YTiSn (P4/nmm) by r2SCAN meta-GGA → K_0 81 GPa
lithium indium diphosphate (LiInP2O7) (P2_1) by r2SCAN meta-GGA → K_0 61 GPa